First-principles data

Crystal & Space group & Case & Functional & Relative energy of the most stable configuration found at 4.54 Å separation (q = -3, closest pair set to zero) [eV] \\
\hline
monoclinic HfO2 & P21/c & Al on Hf's site next to Ba on Hf's site & r2SCAN & 0.87 \\